DFT results

| Compound | Symmetry | System | Theory | Remark | Result |
|---|---|---|---|---|---|
| Ga2InBa5 | Fmmm, no. 69 | Zn atom occupying a Ga lattice site (ZnGa), 1/8 substitution | DFT-PBEsol | - | density of states N(E) averaged over approximately EF ± 0.4 eV 1.209 states/eV per atom |
| Mo2Ti3Si3C8 | P3m1, no. 156 | Al atom occupying a Si lattice site (AlSi) (site 1 of 3), 8.33% Al-doped | DFT (r2SCAN) | - | a-axis lattice constant 3.189 Å; unit-cell edge length c 21.90 Å; avg. dopant–NN distance (4 neighbors) 2.024 Å; volume change per atom 0.476 % |
| Al2CuAgSe4 | Amm2, no. 38 | - | DFT (r2SCAN) | - | me* 0.16 m0 |
| ZrTi7N8 | Cmmm | - | N12 | - | density of states N(E) averaged over approximately EF ± 0.4 eV 0.443 states/eV per atom |
| yttrium tetraboride (YB4) | P4/mbm, no. 127 | Te atom occupying a B lattice site (TeB) (site 2 of 3), 1/32 substitution | DFT-PBEsol | - | density of states N(E) averaged over approximately EF ± 0.4 eV 0.141 states/eV per atom |
| AlGaSc2N4 | C2/m, no. 12 | (010) face, 6.1 Å slab | hybrid DFT (HSE06) | - | E_vac − E_VBM 4.56 eV |
| Zr2NbPt9 | P4/mmm | Cu substituting for Pt (site 2 of 4), 1 in 18 | DFT (r2SCAN) | - | substitution energy 1.55 eV |
| Cu4Pd5W | P4/mmm, no. 123 | (110) face, 7.9 Å slab | DFT (r2SCAN) | - | E_vac − EF 4.84 eV |
| ZnSr2PAs | Cmc21, no. 36 | (110) face, 4.1 Å slab | PET-OMAD-S+D3(BJ) (machine-learned potential) | - | surface energy σ 0.99 J m-2 |
| Nb4O5 | P42/nmc | Cu substituting for Nb, 1 in 16 | hybrid DFT (HSE06) | - | density of states N(E) averaged over approximately EF ± 0.4 eV 0.173 states/eV per atom |
| LaZn2GaAl | Imm2 | (100) surface, 10.5 Å film | hybrid DFT (HSE06) | doubtful: it includes the strain energy of another functional's geometry | surface energy σ 1.27 J m-2 |
| PtZrS3Te | P3m1, no. 156 | neutral antisite S on the Te sublattice (STe), 24-atom supercell | DFT (r2SCAN) | - | calculated widest band gap in the vicinity of the Fermi level 0.406 eV; calculated energy of the lowest unoccupied state relative to the highest occupied state 0.406 eV |
| Ga3RhIr2Zr3 | P-62m, no. 189 | - | PET-OMat-S (machine-learned potential) | - | average volume per atom 17.3 Å3/atom |
| Ga6Co5Fe | Immm, no. 71 | (001) face, 18.1 Å slab | HISS | - | density of states N(E) averaged over approximately EF ± 0.2 eV 0.188 states/eV per atom |
| TiCeGe | P4/nmm, no. 129 | - | DFT-PBEsol | - | magnetic moment 0.06 μB per atom |
| RhTiAs | P31m, no. 157 | W atom occupying a Ti lattice site (WTi), 1/9 substitution | DFT-PBEsol | - | density of states N(E) averaged over approximately EF ± 0.4 eV 0.669 states/eV per atom |